Simulation summary

r2SCAN gives MnZn13 (C2/m) a ΔE_f of 0.04 eV per atom. r2SCANh predicts that O15SSe16Zn32 (I-4, No. 82) has a ΔE_f of -1.16 eV per atom.